Simulation summary

When the (1 1 0) surface of Cu5Al4 in I4/mmm (thickness t = 22.2 Å) is calculated with HISS (remark: doubtful: it includes the strain energy of another functional's geometry), the surface formation energy is 1.48 J/m².

We ran HSE06 hybrid DFT on a neutral N monovacancy (next to 3 Al and 1 Ga) in GaAl2N2As in P1 (24 atoms/cell) and found that its mean density of states in a window of roughly ±0.4 eV centred on E_F is 0.097 states/eV per atom.

When InGa5TeSe5 in Cm is calculated with r²SCAN+D3(BJ), the direction-averaged hole mass m_h (harmonic mean) is 0.300 m₀.

We ran rVV10 on an isolated sheet of TaSn3S8 in C2/m (2 monolayers) and found that its electron work function is 5.76 eV.

When ordered SrBa0.5Ca1.5NSb in Fmmm is calculated with GGA-PBEsol, the polycrystalline transverse sound velocity is 3.051 km s⁻¹ and the Debye temperature from elastic wave velocities is 340.2 K.

We ran HSE06+D3(BJ) on La2PbI2 in P-3m1 and found that its calculated largest gap near E_F is 0.329 eV and its calculated HOMO-LUMO energy gap ΔE_HL is 0.329 eV.

We ran r2SCAN meta-GGA on ordered FeSi1.75Ge0.25 in Imm2 (remark: doubtful) and found that its electron effective mass m* is 7.67 m₀.

We ran BLYP on Sc5IrZn4 in P4/mmm and found that its mean density of states in a window of roughly ±0.2 eV centred on E_F is 0.840 states/eV per atom.